Computed values

| crystal | space group | case | method | remark | defect formation energy [eV] |
|---|---|---|---|---|---|
| Ba2FeTaO6 | P4/mmm | neutral Fe antisite on the Ba site, 30-atom supercell, referenced to the pure elements | PBEsol | not the ground state | 5.99 |
| Mg5NiO6 | C2/m | neutral H interstitial, 36-atom cell, from the pure elements | r2SCAN | - | 2.18 |